DFT results

crystal	space group	system	method	remark	result
Pt₃Zn₅Sn₂	P4/mmm	-	r²SCAN	-	energy of formation -0.24 eV/atom
ScBe₄C₂N	R-3m	-	r²SCAN	-	net moment 0.00 μB/atom
Sb₂Se₂S	R-3m	-	r2SCAN+rVV10	-	volume 26.2 Å³/atom
Zr₂TaTc₂C₃	I4/mmm	-	r²SCAN	-	net moment 0.00 μB/atom
P₄S₅	P2₁	-	diffusion Monte Carlo on cohesion (with LDA's fixed nodes, against r2SCAN+rVV10)	-	correction by diffusion Monte Carlo to the cohesive energy -0.21 eV per atom
Rh₄As₃	Pnma	-	r2SCAN, at 300 K with vibrations	-	volume at 300 K with vibrations by r2SCAN 15.63 Å³ per atom
Cr₃Co₂₇Pt₁₀	P-6m2	-	r²SCAN	-	energy of formation -0.10 eV/atom
ilmenite-type TiSnO₃	R-3	-	r²SCAN	-	energy of formation -2.55 eV/atom
Fe₃Ni	P6₃/mmc	(11-20) surface plane	r²SCAN	-	surface energy 2.23 J/m2
BaNi2SiO6	Cm	-	r2SCAN+U	-	density 4.98 g/cm³; energy above competing phases 75 meV/atom
Zr₂V₃Bi	P6₃/mmc	-	r²SCAN	the magnetic order is undecided	net moment 0.07 μB/atom
Mg2Rh5ZnB2	P4/mbm	(310) surface	r²SCAN	-	surface energy 2.01 J/m2
ScTiPt2	P4/mmm	-	r²SCAN	-	volume 16.8 Å³/atom
AuNbSbTe₄	Cmc2₁	-	r2SCAN+rVV10	-	volume 28.8 Å³/atom
CuCoSe₂	Cm	double counting: fixed, bands: pbesol, kelvin: 600	PBEsol+DMFT at 600 K with a fixed double counting	-	magnetic ions' share of the states at the poorer edge of the gap by DMFT, taken as 0 if there is no gap or a wide band sets it 0.00 %
Ca₃TiO₅	R-3m	-	r²SCAN	-	density 3.08 g/cm³; energy above competing phases 161 meV/atom; cohesive energy 5.98 eV/atom
CdSn₂	R-3m	start: HSE06	G0W0 from HSE06 with spin-orbit coupling	-	margin of the class by G0W0 0.14 eV; inversion energy by G0W0 (negative if inverted) 0.14 eV; lasting inversion energy by G0W0 0.14 eV
Fe₄GaSb₃	P6₃/mmc	-	r²SCAN	-	density 7.67 g/cm³; energy above competing phases 185 meV/atom; cohesive energy 3.52 eV/atom; states at Fermi level 0.54 per eV per atom
K₂Se₂O₇	C2	-	HSE06	-	theoretical least direct gap 5.43 eV; theoretical band gap with spin-orbit coupling 5.26 eV
BaZnPtTe₃	P2/m	-	r²SCAN	-	energy of formation -0.96 eV/atom
Co2B6O9ClF2(NO3)	P3	-	r2SCAN+U+rVV10	the magnetic order is undecided	largest atomic moment 2.65 μB; magnetisation 0.28 T; lead of parallel spins over the best other order 0.0 meV per magnetic atom
ScWGe2	Immm	-	r²SCAN	-	energy of formation -0.39 eV/atom
BaYNiO4	Pnma	-	r2SCAN+U	-	volume 13.1 Å³/atom
monoclinic TiO	C2/m	-	r2SCAN+U	-	net moment 0.00 μB/atom